DFT results

| Compound | Symmetry | Method | Maximum dynamically screened moment of a d shell in the paramagnetic state [μB] | Largest instantaneous d-shell moment m_inst [μB] | Quasiparticle mass renormalization |
|---|---|---|---|---|---|
| cubic NbCo₂Si | Fm3̄m | PBEsol+DMFT | 0.529 | 1.685 | 1.814 |